First-principles data

lithium tantalum oxide Li₅TaO₅ (C2/m) | optB88-vdW | volume per atom: 10.0 Å^3/atom
PrLa₃MnPt intermetallic (I4̄m2) | DFT-PBE | unit-cell parameter a: 10.09 Å | c lattice constant: 14.13 Å
tin lead sulfide SnPbS₂ (R3̄m) | DFT-PBEsol | volume per atom: 24.7 Å^3/atom
AlB₄N₅ (R3m) | PET-MAD-S 1.6 (machine-learned potential) | volume per atom: 6.8 Å^3/atom
TiSi3C4 (P-4m2), +2.4% uniaxial strain along [001] | DFT-PBEsol | energy relative to the unstrained structure: 5.236 meV atom⁻¹ | σ (uniaxial, tension positive): 6.616 GPa
SiSn (Cm), +1.5% uniaxial strain along [010] | GFN1-xTB (tight binding) | volume per atom: 26.9 Å^3/atom
ordered VSe₁.₅Te₀.₅ (Pmn2₁), cell parameters taken from Mo₂Se₃Te | DFT (LDA) | density of electronic states g(E) within roughly 0.4 eV on either side of the Fermi level: 0.619 states/eV per atom | electron spin polarization in an energy window around EF: -14.51 % | highest spin moment of any atom: 0.812 μB
In3GaNAs3 (Pmm2) | PBE+D3 | volume per atom: 23.9 Å^3/atom
W (P6₃/mmc) | DFT-PBE | softest optical mode frequency at q = 0 (negative if unstable): 32.45 1/cm
gallium aluminum arsenide GaAl₂As₃ (Imm2), uniaxially strained by -3.6% along [100] | GFN1-xTB (tight binding) | energy relative to the unstrained structure: 7.894 meV atom⁻¹ | σ (uniaxial, tension positive): -3.246 GPa
Ga2TeSe (R3m), +2% biaxial strain in the (0001) plane, other dimensions held | SevenNet-0+D3(BJ) (machine-learned potential) | softest optical mode frequency at q = 0 (negative if unstable): 32.72 1/cm
magnesium mercury zinc selenide MgHg₂ZnSe₄ (C2) | DFT-HSE06 (remark: doubtful: it includes the strain energy of another functional's geometry) | relative energy E_rel (reference: Pmm2 ordering): -0.711 meV atom⁻¹
SnGeO4 (P21/c) | MACE-MPA-0 (machine-learned potential) | enthalpy of formation: -1.77 eV per atom
copper sulfide CuS (P4₂/mmc) | DFT-r2SCAN | unit-cell parameter a: 3.444 Å | c lattice constant: 6.017 Å | D_calc: 4.450 g/cc | ⟨dNN⟩: 2.286 Å | minimum first-shell coordination distance d_min of S: 2.286 Å | distance from sulfur to the furthest atom in its first coordination sphere: 2.286 Å; vs experimental value: CuS (covellite, P63/mmc): density 4.671 g/cm³ (synthetic)
rubidium zirconium selenide Rb₄ZrSe₄ (P4̄3m), -2% isotropic strain within the (110) plane | PET-OMat-S (machine-learned potential) | volume per atom: 38.5 Å^3/atom
potassium yttrium chromium oxide KYCrO₄ (Pbcm) | PBE+U | volume per atom: 13.4 Å^3/atom